Simulation summary

The band of the bend of OH bonded to Si (mixed with the motion of the slab's own bonds; Si-O stretch of OH bonded to Si; the 3rd highest in wavenumber of 4 such; one mode per cell) at the reacting site before the step O-H* + Hf(NEtMe)4 → O-Hf(NEtMe)3* + HNEtMe on amorphous SiO2 with 4.1 OH/nm² (1.5 nm² cell) was studied in GGA-PBEsol (remark: not checked against measurements; one small patch, and a learned potential made the glass; less sure, as it couples to atoms that were held; rough, from few k-points), where its per-cell infrared absorption intensity summed over x and y in the surface plane equals 190 km/mol.
Within rev-vdW-DF2, the band of the Si-H stretch of SiH bonded to Ge and two Si (one mode per cell) at the reacting site before the step SiH4(g) → SiH3* + H* (at two bonded surface atoms (bare Ge and bare Ge)) on Si(110) covered with hydrogen except at the reacting site (1.3 nm² cell) (remark: not checked against measurements) is found to have an infrared intensity per cell for polarization perpendicular to the surface of 10 km/mol.